A Ga atom (bonded to 5 O; 2.33 Å from the defect) at interstitial H (charge +1; as a hydroxyl; nearest metals Ga at 2.3 Å, Zn at 2.4 Å, Ga at 2.8 Å, In at 3.1 Å and Zn at 3.2 Å) in amorphous InGaZnO_x (In/Ga/Zn molar ratio 4/2/3) was studied in r2SCAN (remark: not checked against measurements; a learned potential made the glass; without the cell's charged background, about 0.2 eV higher per unit of positive charge; with the core hole its sign may differ), where its Ga 1s binding energy shift without final-state effects, relative to the Ga average in the defect-free film equals 0.26 eV and its initial-state Ga 1s core-level shift (CLS) from the same atom's binding energy in the pristine structure equals -0.02 eV. the gas-phase dissociation InMe(acac) → In(acac) + CH3 (acac: acetylacetonato) was studied in r²SCAN-D4//ωB97X-D3(BJ) (remark: not checked against measurements), where its BDE(0 K) equals 0.70 eV. Within HSE06 (partly with r²SCAN force constants) + T-matrix and Boltzmann transport, a Ni(C) center in 4H-silicon carbide (4H, [Ni_C(k)] = 1×10²⁰ cm⁻³, q = +2, Ni atom relaxed off-site, akin to an interstitial–vacancy complex, electron–phonon scattering not included) (remark: the same calculation in r2SCAN missed its lab check on dopants that give free carriers; from a small supercell, whose images affect the defect strongly) is found to have a mean inverse phonon lifetime at 2 THz from the defect mass difference alone of 0.22 ns⁻¹, a mean inverse phonon lifetime at 3 THz from the defect mass difference alone of 1.3 ns⁻¹, a mean inverse phonon lifetime at 4 THz from the defect mass difference alone of 5.6 ns⁻¹, a mean inverse phonon lifetime at 6 THz from the defect mass difference alone of 76 ns⁻¹, a mean inverse phonon lifetime at 8 THz from the defect mass difference alone of 120 ns⁻¹ and a mean inverse phonon lifetime at 12 THz from the defect mass difference alone of 52 ns⁻¹. Within rev-vdW-DF2, adsorbed Co(CH2CHCH2)(CO)3 on Co/Si-terminated CoSi2(110) is found to have a maximum Co–C bond distance in the adsorbate of 2.11 angstrom, a r(C–C) within the adsorbate of 1.41 angstrom and a maximum C–O bond distance in the adsorbate of 1.16 angstrom.